First-principles data

[r2SCAN+rVV10 with HSE06 band edges] zinc-blende CdTe in F-43m, Co on Cd's site, in the growth that favours it most, with chemical potentials relative to the elements of 0 eV for Co and -0.72 eV for Cd (remark: not checked against measurements): charge-state 0 formation energy (EF at the VB maximum) = 0.51 eV, charge-state -1 formation energy (EF at the VB maximum) = 1.97 eV, ΔHf (EF = E_VBM + Eg/2) = 0.51 eV
[r2SCAN with HSE06 band edges] normal spinel magnesium aluminate, Sn(Al) defect, best-case growth conditions for incorporation, μ_Sn = 0 eV and μ_Al = -4.19 eV with the elemental standard states as zero (remark: not checked against measurements): charge-state +1 formation energy (EF at the VB maximum) = -2.79 eV, charge-state 0 formation energy (EF at the VB maximum) = 3.01 eV, charge-state -1 formation energy (EF at the VB maximum) = 8.35 eV, charge-state -2 formation energy (EF at the VB maximum) = 15.68 eV, ΔHf (EF = E_VBM + Eg/2) = 0.80 eV
[r2SCAN with HSE06 band edges] ferroelectric LiTaO3 in R3c, Pt on Ta's site, in the growth that favours it most, with chemical potentials relative to the elements of -0.04 eV for Pt and -8.51 eV for Ta (remark: not checked against measurements): charge-state -3 formation energy (EF at the VB maximum) = 12.48 eV, ΔHf (EF = E_VBM + Eg/2) = 1.04 eV
[r2SCAN with HSE06 band edges] cubic InAl₃As₄ in P-43m, cubic, Mg(In) defect, ordered alloy, under the most favorable growth conditions for the defect, Δμ_Mg = -1.28 eV and Δμ_In = -0.72 eV relative to the elemental phases (remark: not checked against measurements): charge-state -1 formation energy (EF at the VB maximum) = 1.31 eV, ΔHf (EF = E_VBM + Eg/2) = 0.24 eV
[r2SCAN with HSE06 band edges] monoclinic Al₇BN₈ in Cm, monoclinic, Nb(Al) defect, ordered alloy, Wyckoff position 4b coordinated by 4 N atoms at 1.90 Å on average, in the growth limit that minimizes the defect formation energy, with Nb and Al chemical potentials of -0.81 and -1.41 eV referenced to the pure elements (remark: the host itself is unstable; the chemical potentials are unsure; an unsure finite-size correction; not checked against measurements): charge-state -4 formation energy (EF at the VB maximum) = 22.71 eV
[r2SCAN+rVV10 with HSE06 band edges] rhombohedral Bi₃SbTe₆ in R-3m, rhombohedral, Si(Te) defect, ordered alloy, 6c site, CN = 3 (Bi), mean bond 3.07 Å, Si at -0.1 eV and Te at -0.22 eV relative to their elemental phases, under the growth that favours the defect most (remark: not checked against measurements): charge-state +4 formation energy (EF at the VB maximum) = 1.77 eV, charge-state +3 formation energy (EF at the VB maximum) = 2.33 eV, charge-state +2 formation energy (EF at the VB maximum) = 2.26 eV, charge-state +1 formation energy (EF at the VB maximum) = 2.69 eV, charge-state 0 formation energy (EF at the VB maximum) = 2.28 eV, charge-state -1 formation energy (EF at the VB maximum) = 2.81 eV
[r2SCAN with HSE06 band edges] GaP (gallium phosphide), Re(Ga) defect, best-case growth conditions for incorporation, μ_Re = -0.13 eV and μ_Ga = -0.39 eV with the elemental standard states as zero (remark: the defect may not keep this charge in a larger cell; not checked against measurements): charge-state -3 formation energy (EF at the VB maximum) = 8.93 eV
[r2SCAN with HSE06 band edges] cubic Ga₇AlAs₈ in F-43m, cubic, Pd(Al) defect, ordered alloy, under the most favorable growth conditions for the defect, Δμ_Pd = -0.75 eV and Δμ_Al = -1.11 eV relative to the elemental phases (remark: a lower state may be missing; not checked against measurements): charge-state -2 formation energy (EF at the VB maximum) = 3.95 eV, charge-state -3 formation energy (EF at the VB maximum) = 5.65 eV